carbon-doped oxide (SiCOH) with two CH3 for every three Si (amorphous Si₂₇C₁₈O₄₅H₅₄ model), reaction Si-CH3 + NH3 → Si-NH2 + CH4 of one molecule with one Si-CH3 bond, at one 1.83 Å bond picked for a low transition state, with the attacked Si bonded to 3 O and 1 C, and the leaving C to 3 H and 1 Si at angles of 110°, 110° and 112° to the bond, before the molecule comes
functional: r2SCAN+rVV10
remark: the glass is a bond-switching model
Bader charge of the attacked Si: 3.15 e
Bader charge of the leaving C: -0.79 e

non-crystalline SiO₂, reaction Si-O + NH3 → Si-NH2 + H-O of one molecule with one Si-O bond, pre-reaction complex at one 1.63 Å bond chosen for a low-energy transition state, attacked Si bonded to 4 O, leaving O bonded to 2 Si, Si–O–Si angle 143°
functional: r2SCAN+rVV10
remark: a learned potential made the glass; other bonds change too
Bader charge of the attacked Si: 3.27 e
Bader charge of the leaving O: -1.63 e
Bader charge of the molecule's N: -1.28 e
Bader charge of the transferred H: 0.44 e

amorphous SiOₓ with x = 1.75 (modelled as Si40O70), reaction Si-Si + H2O → Si-OH + H-Si of one molecule with one Si-Si bond, at one 2.32 Å bond picked for a low transition state and as typical, with the attacked Si bonded to 3 O and 1 Si, and the leaving Si to 3 O and 1 Si at angles of 103°, 111° and 119° to the bond, before the molecule comes
functional: r2SCAN+rVV10
remark: the glass is a bond-switching model
Bader charge of the attacked Si: 2.58 e
Bader charge of the leaving Si: 2.35 e

BPSG with an atomic ratio B:P:Si = 3:2:14 (modeled as Si₂₈B₆P₄O₇₅), reaction Si-O + HF → Si-F + H-O of one molecule with one Si-O bond, at one 1.61 Å bond picked for a low product, with the attacked Si bonded to 4 O, and the leaving O to 1 B and 1 Si at an angle of 130° to the bond, at the transition state
functional: r2SCAN+rVV10
remark: the glass is a bond-switching model
Bader charge of the attacked Si: 3.27 e
Bader charge of the leaving O: -1.57 e
Bader charge of the molecule's F: -0.79 e
Bader charge of the transferred H: 0.69 e